r²SCAN+rVV10 run on K2Sc9Te10 in P-3m1, #164 finished: formation energy from the elements = -1.30 eV per atom